Calculations on P substituting for Al in double perovskite Sr₂AlNbO₆ (1 in 4) with PBEsol (remark: doubtful: the moment doesn't fit the electron count, so bands are partly filled on this k-mesh) yield a net spin moment of the cell of 1.333 μB and a largest spin moment on one atom of 0.229 μB.
Calculations on Mn substituting for Cr (6-fold site) in Cr₃AgO₈ (P1̄, No. 2) (1 in 9) with r2SCAN+rVV10 yield a substitution energy of 0.96 eV.